r2SCAN molecular dynamics run on clean m-HfO2(-111), recoil ejection of O from the surface, kick 50° from the outward normal at a random open azimuth to the outermost O, which has 2 O-Hf bonds to the surface, 1.31 nm² cell at 0 K, single trajectory after a 16.11 eV recoil finished: strongest attractive force pulling the oxygen atom back towards the surface = 4.92 eV/Å, O height change z − z0 at the peak restoring force = 0.51 angstrom, outgoing angle θ_out measured from the normal as the O gets clear of the surface = 68 deg, E∥ of O as it clears the surface = 5.06 eV, Ek(slab) when the O gets clear of the surface = 0.48 eV, max. displacement in the slab as the O gets clear = 0.34 angstrom
r2SCAN molecular dynamics run on initially bare Al(111), then modified (added O: 7.3 per nm²), recoil ejection of O from the surface, kick along the outward normal to the O atom, which has 3 O-Al bonds to the surface and is outermost, 0.83 nm² cell at 0 K, one trajectory after a recoil of 10.56 eV finished: strongest attractive force pulling the oxygen atom back towards the surface = 5.67 eV/Å, O height change z − z0 at the peak restoring force = 0.89 angstrom, outgoing angle θ_out measured from the normal as the O gets clear of the surface = 14 deg, E∥ of O as it clears the surface = 0.04 eV, Ek(slab) when the O gets clear of the surface = 0.85 eV, max. displacement in the slab as the O gets clear = 1.18 angstrom